DFT results

r²SCAN+rVV10 on rev-vdW-DF2 geometries gives an ordered monolayer of the thiol C10H5F17S (R-SH → RS* + ½ H2, R = 1H,1H,2H,2H-perfluorodecyl) on pristine Cu(111) (3.04 molecules per nm², 1 per cell) (remark: this kind of calculation missed its lab check; without the metal adatoms that real thiolates bind; such changes were mostly too negative) a work function change upon coating of 0.05 eV.